DFT results

[transition-state theory on rev-vdW-DF2//r2SCAN+rVV10] NH2/NH-terminated β-Si3N4(0001) (6.0 and 6.0 nm⁻², respectively), reaction N-SiH2(NHtBu)* + N → N-SiH(NHtBu)* + NH (hydrogen abstraction by a radical; following N-H* + SiH2(NHtBu)2 → N-SiH2(NHtBu)* + tBuNH2; the grafted Si is bonded to one NH of the surface), 1.50 nm² cell (remark: not checked against measurements): decadic logarithm of the unimolecular rate constant (s⁻¹) for reaction of the adsorbed complex at 300 °C = 10.6, decadic logarithm of the unimolecular rate constant (s⁻¹) for reaction of the adsorbed complex at 400 °C = 10.9
[transition-state theory on HSE06-D3(BJ)//r2SCAN+rVV10 with a ωB97M-V cluster correction] Si(111), with one H on each top Si atom, etch step (*Si)GeCl3 + HF(g) + H2O(g) → *SiH + GeCl3F(g) + H2O(g) (HF breaking the last Ge-Si back bond, with H2O as the proton's relay), 1.15 nm² cell (remark: r2SCAN+rVV10 missed its lab check on barriers): decadic logarithm of the barrier-crossing rate constant in s⁻¹ from the adsorbed state at 25 °C = -38.5, decadic logarithm of the barrier-crossing rate constant in s⁻¹ from the adsorbed state at 250 °C = -17.4, decadic logarithm of the barrier-crossing rate constant in s⁻¹ from the adsorbed state at 600 °C = -6.3
[transition-state theory on HSE06-D3(BJ)//r2SCAN+rVV10] hydroxylated α-Al2O3(0001) surface with 15.3 nm⁻² of bridging OH, reaction O-H* + O-Ta(OH)4* → (O)2Ta(OH)3* + H2O (condensation; following O-H* + TaCl5 → O-TaCl4* + HCl and then O-TaCl4* + H2O → O-TaCl3(OH)* + HCl and then O-TaCl3(OH)* + H2O → O-TaCl2(OH)2* + HCl and then O-TaCl2(OH)2* + H2O → O-TaCl(OH)3* + HCl and then O-TaCl(OH)3* + H2O → O-Ta(OH)4* + HCl; the grafted Ta is bonded to one O and two OH of the surface), 1.37 nm² cell (remark: not checked against measurements; the products lie above the transition state): base-10 logarithm of the rate constant in s⁻¹ for crossing the activation barrier at 100 °C = 6.8, base-10 logarithm of the rate constant in s⁻¹ for crossing the activation barrier at 200 °C = 8.1, base-10 logarithm of the rate constant in s⁻¹ for crossing the activation barrier at 300 °C = 8.9, base-10 logarithm of the rate constant in s⁻¹ for crossing the activation barrier at 400 °C = 9.5
[transition-state theory on RPBE//r2SCAN+rVV10] otherwise H-terminated Ge(001)-(2×1), reaction BCl2* + H* → BCl* + HCl(g) (elimination from an adsorbed fragment; the group's Cl leaves with the other site's H, and its B atom bonds to that site) at neighbouring atoms of two dimers in one row (Ge-BCl2 and Ge-H), 2.56 nm² cell (remark: not checked against measurements; a higher saddle may lie on the way): log₁₀ of the first-order rate constant for barrier crossing at 300 °C, in s⁻¹ = -7.5, log₁₀ of the first-order rate constant for barrier crossing at 400 °C, in s⁻¹ = -4.3, log₁₀ of the first-order rate constant for barrier crossing at 500 °C, in s⁻¹ = -2.0
[transition-state theory on HSE06-D3(BJ)//r2SCAN+rVV10 with a ωB97M-V cluster correction] (101) surface of α-cristobalite SiO2 with 4.9 Q³ silanols per nm², reaction O-SiHCl2* + NH3 → O-SiCl2(NH2)* + H2 (co-reactant's ligand exchange; following O-H* + SiHCl3 → O-SiHCl2* + HCl; the grafted Si is bonded to one O of the surface), 1.63 nm² cell (remark: r2SCAN+rVV10 missed its lab check on barriers): decadic logarithm of the unimolecular rate constant (s⁻¹) for reaction of the adsorbed complex at 300 °C = -1.3, decadic logarithm of the unimolecular rate constant (s⁻¹) for reaction of the adsorbed complex at 400 °C = 0.7
[transition-state theory on rev-vdW-DF2//r2SCAN+rVV10] otherwise adsorbate-free InN(10-10) surface, reaction Al(CH3)2* + H* → AlCH3* + CH4(g) (elimination from an adsorbed fragment; the group's CH3 leaves with the other site's H) at two bonded surface atoms (In-H and N-Al(CH3)2), 1.61 nm² cell (remark: not checked against measurements; the surface rearranged as it relaxed): log k (base 10, s⁻¹) relative to the beginning of the reaction pathway, T = 400 °C = 3.9, log k (base 10, s⁻¹) relative to the beginning of the reaction pathway, T = 550 °C = 5.7, log k (base 10, s⁻¹) relative to the beginning of the reaction pathway, T = 700 °C = 6.9
[transition-state theory on rev-vdW-DF2//r2SCAN+rVV10] H-terminated Si0.5Ge0.5(100)-(2×1) with one H per dimer atom, etch step (*Ge)(*Si)(*SiH)Ge(OH) + H2O(g) + H2O(g) → (*Ge)(*SiH)Ge(OH)2 + *SiH + H2O(g) (H2O breaking the Ge-Si back bond, with a second H2O as the proton's relay), at the Ge that starts bonded to O at 1.81, Si at 2.40, Si at 2.48 and Ge at 2.45 Å, whose 2.40 Å bond breaks, 1.22 nm² cell (remark: r2SCAN+rVV10 missed its lab check on barriers; one random arrangement of the alloy): decadic logarithm of the barrier-crossing rate constant in s⁻¹ from the adsorbed state at 25 °C = -17.7, decadic logarithm of the barrier-crossing rate constant in s⁻¹ from the adsorbed state at 250 °C = -5.3, decadic logarithm of the barrier-crossing rate constant in s⁻¹ from the adsorbed state at 600 °C = 1.3
[transition-state theory on r2SCAN+rVV10] otherwise adsorbate-free InP(110) surface, reaction AsH2C(CH3)3(g) + CH3* → AsHC(CH3)3* + CH4(g) (exchange with a surface group; the molecule's H atom bonds to the surface group's C atom, and the rest of the molecule stays on the surface) at a surface In atom, a neighbouring P bears H, 1.47 nm² cell (remark: not checked against measurements): log k (base 10, s⁻¹) referenced to the adsorbed state, T = 400 °C = 4.9, log k (base 10, s⁻¹) referenced to the adsorbed state, T = 550 °C = 6.2, log k (base 10, s⁻¹) referenced to the adsorbed state, T = 700 °C = 7.1
[transition-state theory on r2SCAN+rVV10] (110) surface of molybdenum carrying 3.6 Cl per nm² on the terrace, etch step *MoCl + *Cl → MoCl2(g) (the Mo is an adatom, and takes Cl from the terrace), 1.12 nm² cell (remark: not checked against measurements; a higher saddle may lie on the way; the products lie above the transition state): log10 of the barrier-crossing rate constant in s⁻¹ at 25 °C = 7.1, log10 of the barrier-crossing rate constant in s⁻¹ at 250 °C = 9.6, log10 of the barrier-crossing rate constant in s⁻¹ at 600 °C = 11.0
[transition-state theory on RPBE//r2SCAN+rVV10] uncovered MgO(100) surface, reaction WF6 → WF5* + F* (dissociative adsorption), 1.41 nm² cell (remark: r2SCAN+rVV10 missed its lab check on barriers): log k (base 10, s⁻¹) referenced to the adsorbed state, T = 100 °C = 2.4, log k (base 10, s⁻¹) referenced to the adsorbed state, T = 200 °C = 4.8, log k (base 10, s⁻¹) referenced to the adsorbed state, T = 300 °C = 6.3, log k (base 10, s⁻¹) referenced to the adsorbed state, T = 400 °C = 7.4
[transition-state theory on rev-vdW-DF2//r2SCAN+rVV10] otherwise clean GaAs(110), reaction H* + H* → H2(g) (recombinative desorption) at two bonded surface atoms (In-H and As-H), 1.35 nm² cell (remark: r2SCAN+rVV10 missed its lab check on barriers; a higher saddle may lie on the way): log₁₀ of the first-order rate constant for barrier crossing at 400 °C, in s⁻¹ = 3.6, log₁₀ of the first-order rate constant for barrier crossing at 550 °C, in s⁻¹ = 5.4, log₁₀ of the first-order rate constant for barrier crossing at 700 °C, in s⁻¹ = 6.6